DFT results

r2SCAN run on a regular As-As bond with added 2 F near the interface of Al2O3 on As-terminated In0.5Ga0.5As(001), 1.2 Å into the In0.5Ga0.5As from interface 1, the upper As-terminated (001) face of In0.5Ga0.5As against Al2O3 (remark: one site in one model; one charge is only metastable; the passivant doesn't stay bonded at the defect; includes a wider rearrangement of the stack; the same calculation in HSE06 missed its lab check) finished: transition level above valence band of In0.5Ga0.5As (+2/+1) = 0.27 eV
transition-state theory on r²SCAN+rVV10 with PBEsol's prefactor run on Hf/Rh(110) (single adatom) (remark: this method missed its lab check on barriers; the adatom is metastable, as it's lower once it enters or rearranges the surface; the slab's magnetism may be an artefact) finished: rate per path of hopping in the easiest direction (25 °C) = 8.5e+07 s⁻¹, rate per path of hopping in the easiest direction (100 °C) = 5.8e+08 s⁻¹, rate per path of hopping in the easiest direction (250 °C) = 5.2e+09 s⁻¹, rate per path of hopping in the easiest direction (400 °C) = 1.7e+10 s⁻¹
r2SCAN run on a-Ga-Zn-O (cation ratio Ga:Zn = 5:1), Ga atom (bonded to 4 O; 3.51 Å from the defect) at an O vacancy with one H 2.2 Å away (charge -1; as H on metal; the missing O was bonded to 2 Ga and 1 Zn; the metals nearest to the vacant site are Ga at 1.4 Å, Ga at 1.6 Å, Zn at 2.4 Å, Ga at 2.7 Å and Zn at 3.1 Å) (remark: such values missed their lab check; a learned potential made the glass; metals trap two of the electrons) finished: quadrupole coupling C_Q of ⁷¹Ga = 17.9 MHz, field-gradient asymmetry η = 0.15
HISS run on interface-adjacent O vacancy for o-Hf0.5Zr0.5O2(100) on a-Al2O3, 0.1 Å into the orthorhombic Hf0.5Zr0.5O2 from interface 2, total charge +1, reaction: H in the O vacancy → the vacancy + H on a nearby anion (remark: one path at one site in one model; the products have a lower arrangement; not checked against measurements) finished: reverse barrier = 0.66 eV
r²SCAN molecular dynamics run on copper (100) (clean starting surface, added chlorine coverage 3.9 nm⁻²), recoil ejection of Cu from the surface, kick along the outward normal to Cu, 8 Cu-Cu and 1 Cu-Cl bonds to the surface, 1.69 Å below the highest atom, 1.01 nm² cell at 0 K, one trajectory at 5.417 eV recoil finished: force pulling the Cu back (at 137.19 fs) = 0.61 eV/Å, force pulling the Cu back (at 181.85 fs) = 0.33 eV/Å
PBEsol ΔSCF on r²SCAN geometries run on orthorhombic Hf0.5Zr0.5O2 between TiN(111) electrodes with 5.6 more O per nm², O atom (bonded to 2 Hf at 2.05 to 2.30 Å and 2 Zr at 2.10 to 2.46 Å; 2.5 Å from the defect's centre; 4.1 Å into the orthorhombic Hf0.5Zr0.5O2 from the electrode's outer plane that the polarization points away from) at an O vacancy (4.0 Å into the orthorhombic Hf0.5Zr0.5O2 from the electrode's outer plane that the polarization points away from) in a stack (remark: atoms' shifts narrowly missed their lab check; one small model of the interface; the oxide has a head-to-head domain wall; the shift's zero is unsure by a few tenths of an eV) finished: core-level O 1s binding-energy shift (relative to the mean line 3 to 5.5 Å from the metal in the orthorhombic Hf0.5Zr0.5O2 without the defect) = -0.34 eV, initial-state part of the O 1s shift (relative to the mean line 3 to 5.5 Å from the metal in the orthorhombic Hf0.5Zr0.5O2 without the defect) = -0.22 eV, final-state (screening) part of the O 1s shift (relative to the mean line 3 to 5.5 Å from the metal in the orthorhombic Hf0.5Zr0.5O2 without the defect) = -0.12 eV
PBEsol on r²SCAN geometries run on WSi2 in I4/mmm, Cd migration by the interstitial mechanism (remark: not checked against measurements; a lower, disordered structure isn't counted) finished: migration barrier (within the (001) plane) = 1.08 eV, upper bound on the migration barrier (in all three dimensions) = 3.48 eV
B2GP-PLYP-D3(BJ)//ωB97X-D3(BJ) run on gas-phase ion-pair formation e⁻ + Zr(NMe2)(OH)3 → Zr(OH)3⁻ + NMe2⁺ (rearranged) + e⁻ (remark: not checked against measurements) finished: thermochemical threshold energy at 0 K = 9.20 eV
rev-vdW-DF2 run on adsorbate-free TiN(100), ordered monolayer of the carboxylic acid C12H25NO2 (R-COOH → RCOO* + ½ H2, R = 11-aminoundecyl), molecular coverage 3.74 nm⁻², 1 per periodic cell (remark: this kind of calculation missed its lab check; such tilts were far too large) finished: tilt of the tails from the surface normal = 48 degrees
ωB97X-D3(BJ) run on the transition state of the gas-phase reaction Ru(tmm)(CO)2 + HOSiH2OSiH2OH → RuH(OSiH2OSiH2OH)(tmm)(CO)2, triplet path; second reactant: a molecular model of a pair of neighbouring silanols; surface modeled: silica; tmm: trimethylenemethane finished: magnitude of the imaginary frequency = 1032 cm-1, Ru-O distance (additional bond between the two reactants) = 2.22 Å, Ru-O Mayer bond order (additional bond between the two reactants) = 0.24, total Hirshfeld charge on the first reactant's atoms = 0.17 e, net spin population on the first reactant's atoms = 1.53
r²SCAN-D4/SMD//B3LYP-D4 with no outer waters run on the aqueous half-reaction [TiOCl2(OH)2]²⁻ + H2O + H⁺ + e⁻ ⇌ [TiCl2(OH)3(H2O)]²⁻ (remark: the same calculation in ωB97M-V/SMD missed its lab check; the method's mean absolute error on like measurements is 0.26 V) finished: standard reduction potential vs SHE = -0.96 V
r²SCAN+rVV10//rev-vdW-DF2 run on SiF3CH3* → CH3* + SiF3* on HfSi(210) (Si-term., b < c < a) (remark: the same calculation in rev-vdW-DF2 missed its lab check) finished: activation barrier from the adsorbed reactant = 1.03 eV, energy of the transition state relative to the gas-phase reactant = 0.35 eV
r2SCAN run on trigonal V2N in P-31m, silicon interstitial migration (remark: not checked against measurements) finished: migration barrier (within the (001) plane) = 2.25 eV, migration barrier (in all three dimensions) = 2.75 eV, solution energy at the highest saddle (against bulk Si) = 6.35 eV
DD-RSH-CAM run on tetragonal MgZnSe2 in P-4m2, point defect Sn_Se, atomically ordered alloy (remark: this charge state isn't settled) finished: distance from the Sn atom to its nearest neighbour, Zn (charge +1) = 2.62 Å, displacement of the Sn atom from the lattice site (charge +1) = 0.60 Å, distance from the Sn atom to its nearest neighbour, Zn (charge 0) = 2.58 Å, displacement of the Sn atom from the lattice site (charge 0) = 0.35 Å, distance from the Sn atom to its nearest neighbour, Zn (charge -1) = 2.54 Å, displacement of the Sn atom from the lattice site (charge -1) = 0.12 Å
r2SCAN run on Cl-doped wurtzite CdS (P6₃mc) with 6.25% of the S sites replaced by Cl (1.2×10²¹ cm⁻³), periodic impurity array (q = 0), undoped r2SCAN+rVV10 latt. params., w/o SOC (remark: the same calculation in HSE06 missed its lab check) finished: rise of the absorption edge (undoped host with as many electrons in rigid bands) = 1.576 eV, optical effective mass (undoped host with as many electrons in rigid bands) = 0.508 m_e, unscreened plasma energy (undoped host with as many electrons in rigid bands) = 1.84 eV
r2SCAN run on tetragonal Ru2Al3 in I4/mmm, sulfur interstitial migration, transition state (highest barrier) for (001) in-plane diffusion, S surrounded by 3 Al and 2 Ru, host Al off its lattice positions finished: Bader charge of S = -1.19 e, Bader volume of S = 15.2 Å³
HSE06 run on substitutional Lu on the Mo site in freestanding 2H-MoS2 monolayer (remark: the spin is unsure; may be a broken-symmetry spin state; such sites, shapes and spins missed their lab check) finished: net spin moment (charge +1) = 0.0 μB
r²SCAN+rVV10 run on HfO2 (polar orthorhombic Pca2₁) doped with Ho on 18.8% of the cation sublattice and charge-balanced by vacancies on 4.69% of O sites, σ = 0, Hf26Ho6O61 SQS (one configuration), monodomain, direction 1 = longest axis, direction 3 = +P defined from the fluorite structure (remark: not checked against measurements; the polar phase is strongly distorted) finished: piezoelectric constant e33 = -0.17 C/m², piezoelectric constant e31 = 0.64 C/m², piezoelectric constant e32 = -0.06 C/m², piezoelectric constant e15 = 0.31 C/m², piezoelectric constant e24 = 0.66 C/m²
PBE0-D3(BJ)/SMD//B3LYP-D4 run on aqueous cleavage of the Si-O bond of Si(C(CH3)3)(CH3)2-OSiH3 (a cluster model of a silylated oxide or low-k film) by water (helped by H3PO4), with 3 extra water molecules treated explicitly, 1 mol L⁻¹ etchant, direct pathway involving no adduct (remark: this method missed its lab check; the change with temperature is unreliable) finished: log10 of the Eyring rate per bond in s⁻¹ (80 °C, 1 mol/L of etchant) = -7.5, log10 of the Eyring rate per bond in s⁻¹ (160 °C, 1 mol/L of etchant) = -5.6
ωB97M-V/SMD//B3LYP-D4 with no outer waters and a literature proton hydration energy run on aqueous redox couple [Cu(C6H5O)(H2O)5]⁺/[Cu(C6H5O)(H2O)], written as [Cu(C6H5O)(H2O)5]⁺ + e⁻ ⇌ [Cu(C6H5O)(H2O)] + 4 H2O, ligand, in any protonation state: phenolate (remark: this method missed its lab check; the method's mean absolute error on like measurements is 0.49 V) finished: standard reduction potential vs SHE = 0.65 V
ωB97X-D3(BJ) run on gas-phase abstraction channel Cu(dmap)2 + OH → Cu(CH3N(CH3)CHCH(CH3)O)(dmap) + H2O, dmap: 1-dimethylamino-2-propoxide (remark: spin-contaminated) finished: activation entropy at 298 K and 1 bar (from separated reactants, singlet path) = -158.0 J/(mol K), zero-point contribution to the activation enthalpy (from separated reactants, singlet path) = -2.7 kJ/mol
r2SCAN run on a-Ga-Zn-O (cation ratio Ga:Zn = 2:1), O atom (bonded to 3 Ga; 2.71 Å from the defect) at an O vacancy with one H 2.3 Å away (charge -1; as H on metal; the missing O was bonded to 2 Ga and 1 Zn; the metals nearest to the vacant site are Zn at 1.2 Å, Ga at 1.7 Å, Ga at 2.5 Å, Ga at 3.0 Å and Ga at 3.1 Å) (remark: such values missed their lab check; a learned potential made the glass; metals trap two of the electrons) finished: quadrupole coupling C_Q of ¹⁷O = 6.02 MHz, field-gradient asymmetry η = 0.65
HSE06 on r²SCAN geometries run on amorphous In-Ga-Zn-O (In:Ga:Zn = 3:2:1), O atom (neighbours Ga at 1.86 Å (which has 4 O), Zn at 1.92 Å (4 O), In at 2.15 Å (5 O); 2.91 Å from the defect) at an O vacancy (charge 0; the missing O was bonded to 3 In; nearest metals In at 1.7 Å, In at 2.0 Å, In at 2.3 Å, Ga at 3.0 Å and Ga at 3.5 Å) (remark: such values missed their lab check; a learned potential made the glass) finished: quadrupole coupling C_Q of ¹⁷O = 5.33 MHz, field-gradient asymmetry η = 0.31
r²SCAN+rVV10 run on germanium (111), monolayer hydrogen-terminated (one H per top Ge atom), after 7.2 H per nm² are replaced by chlorine, surface unit cell of 1.25 nm² finished: number of broken back bonds in the cell = 0